formula, system, theory, result
the gas-phase ligand exchange WO2Cl2 + SiH(CH3)3 → WH(O)2Cl + SiCl(CH3)3, -, ωB97X-D3(BJ), "W-H bond length in the first product (bond formed by the reaction) 1.72 Å; MBO of the newly formed W–H bond in product 1 0.97; Hirshfeld charge q(W) in the first product 0.77 e; interatomic distance R(Si-Cl) of the newly created bond in the second product 2.08 Å; Si-Cl Mayer BO (bond formed, product 2) 1.09; q_Hirshfeld(Si) in product 2 0.39 e"
the reactant complex of the gas-phase ligand exchange WH2Cp2 + AlI3 → WHCp2I + AlHI2, singlet, ωB97X-D3(BJ), distance between the W and H atoms whose bond is broken in the reaction 1.70 Å; Mayer bond order for the tungsten–hydrogen bond that undergoes cleavage in the reaction 0.74; distance between the Al and I atoms whose bond is broken in the reaction 2.53 Å; Mayer bond order for the aluminum–iodine bond that undergoes cleavage in the reaction 1.03; r(W–I) for the bond made in the reaction 4.35 Å; W-I Mayer bond order (bond formed by the reaction) 0.03
product complex of the gas-phase abstraction WH2Cp2 + O → WHCp2 + OH, triplet, ωB97X-D3(BJ), distance between the W and H atoms whose bond is broken in the reaction 2.54 Å; Mayer bond order for the tungsten–hydrogen bond that undergoes cleavage in the reaction 0.04; r(O–H) for the bond made in the reaction 0.96 Å; O-H Mayer bond order (bond formed by the reaction) 0.94
vapor-phase conversion of WH(O)2Cl and AlH3 into WH2(O)2 and AlH2Cl by exchange of ligands, -, ωB97X-D3(BJ), "W-H bond length in the first product (bond formed by the reaction) 1.73 Å; MBO of the newly formed W–H bond in product 1 0.97; Hirshfeld charge q(W) in the first product 0.78 e; interatomic distance R(Al-Cl) of the newly created bond in the second product 2.10 Å; Al-Cl Mayer BO (bond formed, product 2) 1.18; q_Hirshfeld(Al) in product 2 0.52 e"
reactant complex of the gas-phase protolysis WHCp2F + HF → WCp2F2 + H2, singlet, ωB97X-D3(BJ), distance between the W and H atoms whose bond is broken in the reaction 1.69 Å; Mayer bond order for the tungsten–hydrogen bond that undergoes cleavage in the reaction 0.88; distance between the H and F atoms whose bond is broken in the reaction 0.97 Å; Mayer bond order for the hydrogen–fluorine bond that undergoes cleavage in the reaction 0.84; r(W–F) for the bond made in the reaction 3.62 Å; W-F Mayer bond order (bond formed by the reaction) 0.08
the gas-phase protolysis WH2Cp2 + (CH3)3CNH2 → WH((CH3)3CNH)Cp2 + H2, -, ωB97X-D3(BJ), "W–H interatomic distance for the bond that reacts in the first reactant 1.70 Å; Mayer bond index for the W-H bond that reacts in the first reactant 0.90; Hirshfeld stockholder charge of the first reactant's tungsten atom 0.17 e; bond distance d(H–N) (reactant 2, reacting bond) 1.02 Å; BO_Mayer(H–N) of the reacting bond in reactant 2 0.99"